Computed values

crystal & space group & functional & log moment slope with log volume & hydrostatic bulk modulus [GPa] \\
\hline
TiNb$_{2}$Mn$_{3}$ & P4/mmm & r²SCAN & 9.41 & 204 \\